DFT results

DFT-r2SCAN run on non-crystalline In–Ga–Zn oxide with [In]:[Ga]:[Zn] = 2:1:2, O atom (bonded to 3 In and 1 Zn; 3.26 Å from the defect) at an O vacancy holding one H (charge +1; as H on metal; the missing O was bonded to 1 Ga and 3 Zn; nearest metals Zn at 2.0 Å, Zn at 2.2 Å, Ga at 2.3 Å, Zn at 2.7 Å and Zn at 3.3 Å) (remark: such values missed their lab check; a learned potential made the glass) finished: oxygen-17 quadrupolar coupling C_Q = -2.04 MHz, EFG asymmetry parameter η = 0.82
DFT-r2SCAN run on amorphous oxide of In and Zn in the atomic ratio 1:5, O atom (bonded to 4 Zn; 3.94 Å from the defect) at an O vacancy (charge +2; the missing O was bonded to 4 Zn; nearest metals Zn at 1.7 Å, Zn at 2.4 Å, Zn at 2.7 Å, Zn at 2.9 Å and In at 3.1 Å) (remark: such values missed their lab check; a learned potential made the glass; includes a lasting rearrangement of the glass) finished: oxygen-17 quadrupolar coupling C_Q = -3.70 MHz, EFG asymmetry parameter η = 0.65
LAK on r2SCAN geometries run on non-crystalline In–Ga–Zn oxide with [In]:[Ga]:[Zn] = 2:3:1, O atom (bonded to 1 In and 2 Ga; 3.16 Å from the defect) at an O vacancy holding two H (charge 0; as two H on metals; the missing O was bonded to 1 In, 2 Ga and 1 Zn; nearest metals Ga at 2.0 Å, Ga at 2.2 Å, In at 2.3 Å, Zn at 2.8 Å and Ga at 3.4 Å) (remark: such values missed their lab check; a learned potential made the glass) finished: oxygen-17 quadrupolar coupling C_Q = 4.60 MHz
LAK on r2SCAN geometries run on amorphous Ga2O3, O atom (bonded to 3 Ga; 3.70 Å from the defect) at an O vacancy (charge +2; the missing O was bonded to 3 Ga; nearest metals Ga at 1.9 Å, Ga at 2.1 Å, Ga at 2.4 Å, Ga at 3.5 Å and Ga at 3.5 Å) (remark: such values missed their lab check; a learned potential made the glass) finished: oxygen-17 quadrupolar coupling C_Q = 5.32 MHz
LAK on r2SCAN geometries run on non-crystalline In–Ga–Zn oxide with [In]:[Ga]:[Zn] = 3:2:1, O atom (bonded to 2 In and 1 Ga; 3.71 Å from the defect) at an O vacancy holding one H (charge +1; as H on metal; the missing O was bonded to 2 In, 1 Ga and 1 Zn; nearest metals Ga at 1.8 Å, Zn at 2.1 Å, In at 2.2 Å, In at 2.5 Å and In at 3.4 Å) (remark: such values missed their lab check; a learned potential made the glass) finished: oxygen-17 quadrupolar coupling C_Q = 4.09 MHz
HSE06 on r2SCAN geometries run on amorphous In-Ga-Zn oxide (In:Ga:Zn = 10:1:1), O atom (bonded to 3 In and 1 Zn; to 4 In without the defect; 3.85 Å from the defect) at interstitial H (charge +1; as a hydroxyl; nearest metals Zn at 2.5 Å, In at 2.8 Å, In at 2.9 Å, In at 3.0 Å and In at 3.0 Å) (remark: such values missed their lab check; a learned potential made the glass; the structure isn't a minimum in HSE06; includes a lasting rearrangement of the glass) finished: oxygen-17 quadrupolar coupling C_Q = -2.22 MHz
LAK on r2SCAN geometries run on amorphous oxide of In and Ga in the atomic ratio 3:1, O atom (of a hydroxyl; neighbours In at 2.19 Å (which has 6 O), In at 2.26 Å (7 O), In at 2.26 Å (5 O); H at 0.977 Å; 0.98 Å from the defect) at interstitial H (charge -1; as a hydroxyl; nearest metals In at 2.4 Å, Ga at 2.6 Å, In at 2.6 Å, In at 2.7 Å and In at 2.8 Å) (remark: such values missed their lab check; a learned potential made the glass; it may ionize in a larger cell; metals trap two of the electrons, and in HSE06 such forms are almost never as stable as charge +1) finished: oxygen-17 quadrupolar coupling C_Q = -5.59 MHz, EFG asymmetry parameter η = 0.62
LAK on r2SCAN geometries run on amorphous oxide of In and Zn in the atomic ratio 2:1, O atom (bonded to 4 In; 2.44 Å from the defect) at an O vacancy holding one H (charge +1; as H on metal; the missing O was bonded to 3 In and 1 Zn; nearest metals In at 2.1 Å, Zn at 2.4 Å, In at 2.6 Å, In at 2.7 Å and In at 3.0 Å) (remark: such values missed their lab check; a learned potential made the glass; includes a lasting rearrangement of the glass) finished: oxygen-17 quadrupolar coupling C_Q = -1.12 MHz
DFT-r2SCAN run on amorphous oxide of Ga and Zn in the atomic ratio 1:1, O atom (bonded to 1 Ga and 2 Zn at 1.84 to 1.92 Å), defect-free, melt-quenched sample 4 (remark: such values missed their lab check; a learned potential made the glass) finished: oxygen-17 quadrupolar coupling C_Q = 4.96 MHz, EFG asymmetry parameter η = 0.70
DFT-r2SCAN run on amorphous oxide of Ga and Zn in the atomic ratio 2:1, O atom (bonded to 2 Ga and 1 Zn at 1.84 to 1.96 Å), defect-free, melt-quenched sample 7 (remark: such values missed their lab check; a learned potential made the glass; the sign means little, as η is near 1) finished: oxygen-17 quadrupolar coupling C_Q = 3.03 MHz, EFG asymmetry parameter η = 0.93
DFT-r2SCAN run on non-crystalline In–Ga–Zn oxide with [In]:[Ga]:[Zn] = 1:1:2, O atom (bonded to 2 Ga and 1 Zn at 1.86 to 1.99 Å), defect-free, melt-quenched sample 8 (remark: such values missed their lab check; a learned potential made the glass) finished: oxygen-17 quadrupolar coupling C_Q = 5.17 MHz, EFG asymmetry parameter η = 0.81
DFT-r2SCAN run on non-crystalline In–Ga–Zn oxide with [In]:[Ga]:[Zn] = 1:2:1, O atom (bonded to 2 In, 1 Ga and 1 Zn at 2.07 to 2.20 Å), defect-free, melt-quenched sample 8 (remark: such values missed their lab check; a learned potential made the glass) finished: oxygen-17 quadrupolar coupling C_Q = 2.28 MHz, EFG asymmetry parameter η = 0.49
DFT-r2SCAN run on amorphous Ga-Zn oxide (Ga:Zn = 1:2), O atom (bonded to 1 Ga and 3 Zn; 3.06 Å from the defect) at interstitial H (charge -1; as H on metal; nearest metals Zn at 1.6 Å, Ga at 2.9 Å, Zn at 3.0 Å, Zn at 3.2 Å and Ga at 3.4 Å) (remark: such values missed their lab check; a learned potential made the glass; usually not the lowest form at this charge) finished: oxygen-17 quadrupolar coupling C_Q = 1.55 MHz, EFG asymmetry parameter η = 0.22
DFT-r2SCAN run on non-crystalline In–Ga–Zn oxide with [In]:[Ga]:[Zn] = 1:3:2, O atom (bonded to 2 In and 1 Ga; 2.73 Å from the defect) at an O vacancy (charge 0; the missing O was bonded to 2 In and 1 Ga; nearest metals In at 1.3 Å, In at 1.8 Å, Ga at 2.9 Å, Zn at 3.3 Å and Zn at 3.5 Å) (remark: such values missed their lab check; a learned potential made the glass) finished: oxygen-17 quadrupolar coupling C_Q = 2.78 MHz, EFG asymmetry parameter η = 0.82
HSE06 on r2SCAN geometries run on amorphous oxide of In and Zn in the atomic ratio 1:2, O atom (bonded to 2 In and 2 Zn at 1.99 to 2.16 Å) (the higher in coupling of 2 such), defect-free, melt-quenched sample 3 (remark: such values missed their lab check; a learned potential made the glass) finished: oxygen-17 quadrupolar coupling C_Q = 2.60 MHz
DFT-r2SCAN run on amorphous oxide of In and Ga in the atomic ratio 2:1, O atom (bonded to 4 In at 2.19 to 2.30 Å), defect-free, melt-quenched sample 3 (remark: such values missed their lab check; a learned potential made the glass) finished: oxygen-17 quadrupolar coupling C_Q = 1.67 MHz, EFG asymmetry parameter η = 0.37